Computed values

We ran DFT-HSE06 on a neutral vacancy on the Ru sublattice in RuZr5Sb3 [P63/mcm, no. 193] (36-atom cell) and found that its density of states within about 0.4 eV of the Fermi level is 0.571 states/eV per atom.